Computed values

## cyclo[C(CH)CHCHCHCH](ads) on Ir(211)
rev-vdW-DF2 results
shortest bond from adsorbate C to surface Ir: 1.99 Å
longest C-C bond length within the adsorbate: 1.50 Å